First-principles data

γ-LiBO₂, substitutional F impurity at the O site (FO) / r²SCAN with HSE06 band edges (remark: further charges may be stable) / transition level above valence band (+1/-1): 6.69 eV / transition level below conduction band (+1/-1): 2.52 eV
sinoite (Si₂N₂O), substitutional Al impurity at the Si site complexed with a substitutional B impurity at the Si site (AlSi–BSi) / PBE0 / transition level above valence band (+1/0): 0.45 eV / transition level above valence band (0/-1): 1.34 eV / transition level above valence band (-1/-2): 2.52 eV
FeAl3 in P42/mnm, Ge on Al's site, site 8j at 0.34 0.34 0.26 / r²SCAN with HSE06 band edges (remark: further charges may be stable) / transition level above valence band (+1/0): 0.65 eV / transition level below conduction band (+1/0): 0.01 eV
Rb₂NaAl₆F₂₁ in C2, no. 5, F self-interstitial (Fᵢ) / r²SCAN with HSE06 band edges (remark: By its imaginary polar vibration the perfect crystal would distort at 0 K, and these numbers are for the undistorted form) / transition level above valence band (+1/0): 1.34 eV / transition level below conduction band (+1/0): 8.22 eV / transition level above valence band (0/-1): 4.50 eV / transition level below conduction band (0/-1): 5.07 eV